DFT results

Within r2SCAN meta-GGA, a dilute O solute in W4PtC3 (P-6m2) is found to have a ΔH_sol(O on C site) of -1.75 eV, a solution energy of O on the C site at saturation of 1.40 eV and a volume change per O atom substituting for C of -0.3 Å^3.

A dilute O solute in ScZrC (P4/nmm) was studied in r2SCAN meta-GGA, where its ΔH_sol(O on C site) equals -6.11 eV, its solution energy of O on the C site at saturation equals 0.73 eV and its volume change per O atom substituting for C equals -2.1 Å^3.

Within r2SCAN meta-GGA, a dilute O solute in HfWC2 (P63/mmc) is found to have a ΔH_sol(O on C site) of -1.61 eV, a solution energy of O on the C site at saturation of 3.18 eV and a volume change per O atom substituting for C of 0.8 Å^3.

O at infinite dilution in KC2As (Cmcm, No. 63) was studied in r2SCAN meta-GGA, where its ΔH_sol(O on C site) equals 3.31 eV, its solution energy of O on the C site at saturation equals 6.57 eV and its volume change per O atom substituting for C equals -1.5 Å^3.

O at infinite dilution in Sc2MgC (R-3m, No. 166) was studied in r2SCAN meta-GGA, where its ΔH_sol(O on C site) equals -7.60 eV, its solution energy of O on the C site at saturation equals -0.76 eV and its volume change per O atom substituting for C equals -12.8 Å^3.

A dilute O solute in Lu3Hf2TiC4 (P-3m1) was studied in r2SCAN meta-GGA, where its ΔH_sol(O on C site) equals -7.28 eV, its solution energy of O on the C site at saturation equals -0.67 eV and its volume change per O atom substituting for C equals -5.6 Å^3.

Within r2SCAN meta-GGA, O at infinite dilution in V3AlC2 (P63/mmc, No. 194) is found to have a ΔH_sol(O on C site) of -2.36 eV, a solution energy of O on the C site at saturation of 3.07 eV and a volume change per O atom substituting for C of -1.2 Å^3.

Within r2SCAN meta-GGA, O at infinite dilution in Sc4Hf2C5 (C2/m, No. 12) is found to have a ΔH_sol(O on C site) of -7.09 eV, a solution energy of O on the C site at saturation of -0.24 eV and a volume change per O atom substituting for C of -6.3 Å^3.

O at infinite dilution in Lu3Ti13C8 (R-3m, No. 166) was studied in r2SCAN meta-GGA, where its ΔH_sol(O on C site) equals -8.09 eV, its solution energy of O on the C site at saturation equals -1.65 eV and its volume change per O atom substituting for C equals -4.4 Å^3.

O at infinite dilution in Sc3HfC2 (P3m1, No. 156) was studied in r2SCAN meta-GGA, where its ΔH_sol(O on C site) equals -6.79 eV, its solution energy of O on the C site at saturation equals 0.03 eV and its volume change per O atom substituting for C equals -7.9 Å^3.

O at infinite dilution in Sc3Ti3C4 (P-3m1, No. 164) was studied in r2SCAN meta-GGA, where its ΔH_sol(O on C site) equals -7.72 eV, its solution energy of O on the C site at saturation equals -0.88 eV and its volume change per O atom substituting for C equals -6.0 Å^3.

Within r2SCAN meta-GGA, O at infinite dilution in ReTcC (P63mc, No. 186) is found to have a ΔH_sol(O on C site) of -1.26 eV, a solution energy of O on the C site at saturation of 1.25 eV and a volume change per O atom substituting for C of 0.4 Å^3.

Within r2SCAN meta-GGA, O at infinite dilution in BaGeC (Immm, No. 71) is found to have a ΔH_sol(O on C site) of 2.35 eV, a solution energy of O on the C site at saturation of 6.84 eV and a volume change per O atom substituting for C of 0.3 Å^3.

Within r2SCAN meta-GGA, O at infinite dilution in LuScC (R3, No. 146) is found to have a ΔH_sol(O on C site) of -6.87 eV, a solution energy of O on the C site at saturation of -0.02 eV and a volume change per O atom substituting for C of -4.3 Å^3.

O at infinite dilution in YScC (F-43m, No. 216) was studied in r2SCAN meta-GGA, where its ΔH_sol(O on C site) equals -6.12 eV, its solution energy of O on the C site at saturation equals 0.73 eV and its volume change per O atom substituting for C equals -8.9 Å^3.

Within r2SCAN meta-GGA, O at infinite dilution in Y3C2 (C2/m, No. 12) is found to have a ΔH_sol(O on C site) of -7.05 eV, a solution energy of O on the C site at saturation of -0.48 eV and a volume change per O atom substituting for C of -5.8 Å^3.

Within r2SCAN meta-GGA, O at infinite dilution in VMoC (Pca21, No. 29) is found to have a ΔH_sol(O on C site) of -2.02 eV, a solution energy of O on the C site at saturation of 1.82 eV and a volume change per O atom substituting for C of -0.5 Å^3.

Within r2SCAN meta-GGA, O at infinite dilution in Sc3Hf7C9 (R-3m, No. 166) is found to have a ΔH_sol(O on C site) of -8.30 eV, a solution energy of O on the C site at saturation of -1.45 eV and a volume change per O atom substituting for C of -7.0 Å^3.

Within r2SCAN meta-GGA, O at infinite dilution in Ti3TaC4 (Pm-3m, No. 221) is found to have a ΔH_sol(O on C site) of -5.18 eV, a solution energy of O on the C site at saturation of -0.18 eV and a volume change per O atom substituting for C of -0.2 Å^3.

O at infinite dilution in Ta4W3C6 (R3, No. 146) was studied in r2SCAN meta-GGA, where its ΔH_sol(O on C site) equals -2.84 eV, its solution energy of O on the C site at saturation equals 1.08 eV and its volume change per O atom substituting for C equals 0.9 Å^3.

Within DFT-LDA, O at infinite dilution in Sc3Hf2TiC4 (P-3m1, No. 164) is found to have a ΔH_sol(O on C site) of -8.07 eV, a solution energy of O on the C site at saturation of -0.80 eV and a volume change per O atom substituting for C of -4.5 Å^3.

Within r²SCAN+rVV10, O at infinite dilution in La3AlC3 (Pmma, No. 51) is found to have a ΔH_sol(O on C site) of -5.65 eV, a solution energy of O on the C site at saturation of 0.55 eV and a volume change per O atom substituting for C of -8.3 Å^3.

O at infinite dilution in Sc4Ta3C7 (R-3m, No. 166) was studied in r2SCAN meta-GGA, where its ΔH_sol(O on C site) equals -7.88 eV, its solution energy of O on the C site at saturation equals -1.38 eV and its volume change per O atom substituting for C equals -3.4 Å^3.

Within r2SCAN meta-GGA, O at infinite dilution in Sc3MgC2 (P63/mmc, No. 194) is found to have a ΔH_sol(O on C site) of -7.06 eV, a solution energy of O on the C site at saturation of -0.28 eV and a volume change per O atom substituting for C of -7.2 Å^3.

O at infinite dilution in TaMo2C3 (P-62m, No. 189) was studied in r2SCAN meta-GGA, where its ΔH_sol(O on C site) equals -4.03 eV, its solution energy of O on the C site at saturation equals -0.18 eV and its volume change per O atom substituting for C equals -0.5 Å^3.

Within r2SCAN meta-GGA, O at infinite dilution in Sc2C (R-3m, No. 166) is found to have a ΔH_sol(O on C site) of -6.79 eV, a solution energy of O on the C site at saturation of 0.05 eV and a volume change per O atom substituting for C of -7.8 Å^3.

Within r2SCAN meta-GGA, O at infinite dilution in ScHf3C4 (I4/m, No. 87) is found to have a ΔH_sol(O on C site) of -7.91 eV, a solution energy of O on the C site at saturation of -1.42 eV and a volume change per O atom substituting for C of -3.3 Å^3.

Within r2SCAN meta-GGA, O at infinite dilution in ScTiC (R-3m, No. 166) is found to have a ΔH_sol(O on C site) of -7.05 eV, a solution energy of O on the C site at saturation of -0.20 eV and a volume change per O atom substituting for C of -5.4 Å^3.

O at infinite dilution in Ta4WC4 (P4/nmm, No. 129) was studied in r2SCAN meta-GGA, where its ΔH_sol(O on C site) equals -3.15 eV, its solution energy of O on the C site at saturation equals 0.77 eV and its volume change per O atom substituting for C equals 1.4 Å^3.

Within r2SCAN meta-GGA, O at infinite dilution in V3MoC3 (I-43m, No. 217) is found to have a ΔH_sol(O on C site) of -2.30 eV, a solution energy of O on the C site at saturation of 1.54 eV and a volume change per O atom substituting for C of -0.2 Å^3.